DFT results

hexagonal La2O3 [P-3m1], vacancy of O next to a vacancy of O, charge +1, spin 1/2, on the O site with 6 La at a mean 2.73 Å and the O site with 4 La at a mean 2.39 Å, about Cs symmetry, nucleus: La with 6 O at 2.33 to 2.74 Å, 6.69 Å from the atom with the most spin by DD-PBE0 on HSE06 geometries (remark: hardly checked against measurements for such a metal; the orbital term is left out, and may be large; the isotropic part lacks core polarization) → A_iso(¹³⁹La) 76.3 MHz, axial component T of the ¹³⁹La A-tensor (A∥ = a_iso + 2T) 14.3 MHz